We ran transition-state theory on optB88-vdW//r2SCAN+rVV10 on tricarbonyl(trimethylenemethane)ruthenium adsorbed on a full inhibitor layer of benzotriazole (bound by benzotriazole + OH* → C6H4N3* + H2O; 2.1 per nm²), less one molecule per cell, on a-SiO<sub>2</sub> with an OH site density of 4.1 sites/nm² (in-plane cell area 1.45 nm², pressure of the gas 10 Pa) (remark: not checked against measurements; one patch of a glass that a learned potential made; the reference layer relaxed to a lower form; the slab has a lower form; with estimated vibrations) and found that its log10 θ<sub>eq</sub> of the intact molecule at 250 °C, neglecting reactions is -5.4.

We ran B2GP-PLYP-D3(BJ)//ωB97X-D3(BJ) on the gas-phase ion-pair formation e⁻ + AlCpCl2 → AlCl2⁻ + Cp⁺ + e⁻ (remark: not checked against measurements) and found that its 0 K thermochemical limit for the reaction is 9.34 eV.